Computed values

Calculations on a single HF molecule on free-standing monolayer hexagonal BN with a four-ring, pyrene-like nanopore of 16 missing atoms, rimmed by 10 atoms each with one H (the relaxed defect's two sides differ, and one is called the upper, in its physisorption well on the way out below) with HSE06-D3(BJ) on r²SCAN+rVV10 geometries yield a calculated Γ-point energy gap Eg in a supercell with 122 sheet atoms of 5.78 eV. Calculations on the gas-phase oxidative addition of SiH2Cl2 to NiCl2 to form NiH(SiHCl2)Cl2 with ωB97X-D3(BJ) (remark: spin-contaminated; a species has a lower, rearranged form; a species is a high-lying singlet, not what would really form) yield a charge on the nickel centre in the product by Hirshfeld partitioning of 0.14 e. With PBEsol ΔSCF on r²SCAN+rVV10 geometries, we obtain for a Hf atom (in Cl3Hf; bonded to 3 Cl, and to C of the surface) of the adsorbed product of the step C-H* + HfCl4 → C-HfCl3* + HCl on fully H-terminated diamond(111), one H per top-layer C (surface coverage 1.14 nm⁻²) (remark: not checked against measurements; the product may have lower forms; less sure, as electrons probably drifted into a level that the hole pulls down; less sure for a transition metal in a compound) a Hf 4f7/2 binding energy shift relative to Hf bonded to 4 Cl in gas-phase HfCl4 of -2.67 eV. Calculations on the conversion of NH3* and O* to NH2* and OH* on the Si-terminated (210) facet of HfSi (unit cell with b < c < a) with RPBE//rev-vdW-DF2 yield an E_act vs. separately adsorbed reactants of 1.45 eV. With HSE06 on r²SCAN geometries, we obtain for an O atom (bonded to 2 In and 1 Zn; to 3 In and 1 Zn without the defect; 1.91 Å from the defect) at interstitial H (charge -1; as a hydroxyl; nearest metals Zn at 2.4 Å, In at 2.5 Å, Zn at 2.6 Å, In at 2.8 Å and In at 3.1 Å) in amorphous In-Zn-O with In:Zn = 2:1 (remark: such values missed their lab check; a learned potential made the glass; metals trap two of the electrons, and in HSE06 such forms are almost never as stable as charge +1; includes a lasting rearrangement of the glass) a C_Q(¹⁷O) of 2.58 MHz. With hybrid DFT (HSE06), we obtain for the point defect Ru_Zr in monoclinic zirconia (P21/c) (charge 0, spin 1, about C1 symmetry, nucleus: O with 3 Zr at 2.07 to 2.15 Å, 2.8 Å from the atom with the most spin) a ¹⁷O HFC principal value Aii (lowest in magnitude) of -3.37 MHz, a principal component of A(¹⁷O) with the second-largest magnitude of -3.44 MHz, an oxygen-17 hyperfine interaction tensor eigenvalue farthest from zero of -9.93 MHz and a core-polarisation term of the isotropic ¹⁷O HFCC of 1.44 MHz. With hybrid DFT (HSE06), we obtain for the Li_Al–v_N complex in AlN (aluminum nitride) (charge +2, spin 1/2, about Cs symmetry, nucleus: Al with 4 N at 1.89 to 1.90 Å, 2.87 Å from the atom with the most spin) (remark: the isotropic part lacks core polarization) an isotropic hyperfine parameter a for ²⁷Al of 8.11 MHz and a b(²⁷Al) = (A∥ − A_iso)/2 of 0.43 MHz. With DFT (r2SCAN), we obtain for an O atom (bonded to 1 In, 1 Ga and 1 Zn at 1.79 to 2.06 Å) in non-crystalline In–Ga–Zn oxide with [In]:[Ga]:[Zn] = 3:2:1 (pristine structure from quench run 6) (remark: such values missed their lab check; a learned potential made the glass; the sign means little, as η is near 1) a C_Q(¹⁷O) of -3.49 MHz and an EFG tensor asymmetry of 0.91. Calculations on the point defect Be_Si in IrSi (iridium monosilicide) (Pnma) with PBEsol on r²SCAN geometries (remark: not checked against measurements) yield a heat of solution of beryllium (references: bulk Be and bulk Si) of 1.22 eV. With DFT (r2SCAN), we obtain for an In atom (bonded to 5 O; 2.00 Å from the defect) at an O vacancy (charge +2; the missing O was bonded to 1 In and 3 Ga; nearest metals In at 2.0 Å, Ga at 2.3 Å, Ga at 2.3 Å, Ga at 2.6 Å and Ga at 3.4 Å) in non-crystalline In–Ga–Zn oxide with [In]:[Ga]:[Zn] = 1:2:1 (remark: such values missed their lab check, which had only other elements; a learned potential made the glass; includes a lasting rearrangement of the glass) a ¹¹⁵In nuclear quadrupole coupling constant (C_Q) of 188 MHz and an EFG tensor asymmetry of 0.73. With hybrid DFT (HSE06), we obtain for the Sn_Ga–v_Ga complex in GaAs (gallium arsenide) (charge 0, spin 1, about Cs symmetry, nucleus: Ga with 4 As at 2.44 to 2.47 Å, 2.44 Å from the atom with the most spin) (remark: probably depends on the cell's size; the isotropic part lacks core polarization) a principal value of A(⁶⁹Ga) closest to zero of -20.6 MHz, a middle principal value of A(⁶⁹Ga) by magnitude of -23.9 MHz and a ⁶⁹Ga A-tensor eigenvalue of largest magnitude of -25.4 MHz. With HSE06 on r²SCAN geometries, we obtain for an O atom (bonded to 2 In and 1 Ga; 3.84 Å from the defect) at interstitial H (charge -1; as H on metal; nearest metals In at 1.7 Å, In at 3.0 Å, Ga at 3.1 Å, Ga at 3.3 Å and Ga at 3.6 Å) in non-crystalline In–Ga–Zn oxide with [In]:[Ga]:[Zn] = 2:3:1 (remark: such values missed their lab check; a learned potential made the glass; usually not the lowest form at this charge) a C_Q(¹⁷O) of 5.03 MHz. Calculations on the second intermediate on the aqueous NH2O⁻ pathway for breaking the Si-Si bond of the Si(SiH3)2F-SiH3 silicon cluster (3 further explicit waters, etchant at 1 mol/L, associative path; at this point: adduct) with ωB97M-V/SMD//B3LYP-D4 yield a WBI of the Si–Si bond to the leaving group of 0.80, an IAO charge on the central Si atom of 0.91 e and a partial charge on the leaving silicon from intrinsic atomic orbital analysis of 0.18 e. With hybrid DFT (HSE06), we obtain for the Se_Si–O_i complex in Si (silicon) (charge +1, spin 1/2, about Cs symmetry, nucleus: O with 2 Si at 1.60 to 1.64 Å, part of the defect, 3.86 Å from the atom with the most spin) (remark: probably depends on the cell's size) an isotropic hyperfine parameter a for ¹⁷O of -0.39 MHz, an A_dip(¹⁷O) (A∥ = A_iso + 2A_dip) of -0.97 MHz, a ¹⁷O quadrupole coupling constant of -5.24 MHz, an asymmetry parameter of the electric-field-gradient (EFG) tensor of 0.26, a N↑ − N↓ in the atom's Voronoi cell of 0.007 electrons and a p-orbital spin population in the atom's PAW sphere of 0.004 electrons. With HSE06 on r²SCAN geometries, we obtain for an O atom (bonded to 3 Ga; to 1 In and 2 Ga without the defect; 2.46 Å from the defect) at an O vacancy with two H 4.0 and 5.8 Å away (charge +2; as one H on metal and a hydroxyl; the missing O was bonded to 3 Ga; the metals nearest to the vacant site are Ga at 2.1 Å, Ga at 2.2 Å, Ga at 2.6 Å, Ga at 2.8 Å and Ga at 3.0 Å) in amorphous In-Ga-O with In:Ga = 1:5 (remark: such values missed their lab check; a learned potential made the glass; includes a lasting rearrangement of the glass) a C_Q(¹⁷O) of 5.47 MHz. Calculations on dissolved Na in VN (P-6m2) (rich limits set by the pure elements or spontaneous vacancies, ignoring other compounds) with DFT (r2SCAN) (remark: this method missed its lab check; a structure wasn't relaxed in its final electronic state; this route is in doubt) yield an equilibrium Ea for V-vacancy-assisted diffusion from the ground-state site, V-rich of 6.66 eV and an equilibrium activation energy for diffusion by the V vacancy mechanism, relative to its most stable site (N-rich limit) of 3.95 eV. Calculations on an added chlorine atom in amorphous Mo2C (in one cell, at the highest saddle of the easiest endless path, with nearby atoms Mo 2.25, Mo 2.30, Mo 2.32, Mo 2.38, C 2.56, Mo 2.72, Mo 2.86 Å away, without zero-point energy) with PBEsol on rescaled r²SCAN geometries (remark: not checked against measurements; for H in metallic glasses such barriers are mostly above the measured ones; a learned potential made the glass) yield an energy barrier to permeation per permeating atom measured from gas-phase Cl2 of 3.57 eV. With PBEsol ΔSCF on r²SCAN+rVV10 geometries, we obtain for a C atom (in a molecule with no bond to the surface; bonded to 3 H and N; one of 6 alike) of intact adsorbed SiH(NMe2)3 on α-Al2O3 (0001) (hydroxylated, bridging OH: 15.3 nm⁻²) (surface coverage 0.73 nm⁻²) (remark: not checked against measurements) a C 1s core-level shift relative to C bonded to 3 H and N in gas-phase SiH(NMe2)3 of -1.41 eV. With r²SCAN on HSE06 geometries, we obtain for the W_Hf–O_i complex in HfZrO4 (HZO) (Pc) (polar orthorhombic phase, Hf and Zr in alternate (001) planes, charge -1, spin 1/2, about C1 symmetry, nucleus: Zr with 7 O at 2.05 to 2.28 Å, 3.48 Å from the atom with the most spin) (remark: not checked against measurements) a CQ(⁹¹Zr) of -34.2 MHz. With hybrid DFT (HSE06), we obtain for Ga on In's site next to N on O's site in bixbyite In2O3 (Ia-3) (charge +2, spin 1/2, on the In site with 6 O at a mean 2.19 Å, about C1 symmetry, nucleus: In with 6 O at 2.10 to 2.26 Å, 3.15 Å from the atom with the most spin) (remark: the isotropic part lacks core polarization) an indium-115 isotropic HFC constant of 47.8 MHz and an anisotropic ¹¹⁵In hyperfine interaction constant b (A∥ = a + 2b) of 5.03 MHz. With hybrid DFT (HSE06), we obtain for a dangling bond on a Si atom bonded to three N, with F added, near the interface of Si3N4 on GaN(1-100) (depth in a-Si3N4 = 4.5 Å, relative to interface 1) (remark: one site in one model; the site was built around H, so may be tight; a lower structure may be missing; not checked against measurements) an energy change upon passivation, with atoms supplied by or released as F2 molecules and the Fermi energy at the center of the GaN bandgap (negative when exothermic) of -3.67 eV and a passivation reaction energy (negative if exothermic) from HF, releasing 1/2 H2, Fermi level at mid-gap of GaN of -0.77 eV. With TASK on r²SCAN geometries, we obtain for InGaZnO4 (R3m) with Sb on 4% of the Zn sites (4.9×10²⁰ cm⁻³) (crystal with Ga and Zn in separate layers, periodic array of neutral dopants, at the undoped r2SCAN lattice, site symmetry m, no spin-orbit coupling) (remark: not checked against measurements) a calculated centroid of the Sb s-derived gap state above the VBM of 1.35 eV, a calculated Sb-s impurity band bottom relative to EV of 1.28 eV, a calculated upper band edge of the Sb s-derived gap state, measured from the VBM of 1.37 eV, a filled fraction of the Sb s in-gap level of 100 % and a Sb s gap level, fraction on Sb of 30 %. With RPBE//rev-vdW-DF2, we obtain for the reaction Al(N(CH3)2)2Br* → Al(N(CH3)2)Br* + N(CH3)2* on Al-terminated D023-ZrAl3(110) (remark: this method puts whole depositions too far uphill) a ΔEr (each adsorbed species calculated separately) of -0.51 eV. Calculations on inward diffusion of H at the ferromagnetic Co(0001) surface (the most weakly bound atom of an adsorbed layer of 10.5 H atoms/nm² (5 per cell), with the others left on the surface, from its most stable site on the surface to that up to 2.15 Å deep) with r²SCAN+rVV10 on rescaled rev-vdW-DF2 geometries (remark: not checked against measurements) yield an overall barrier height excluding zero-point energy of 0.85 eV.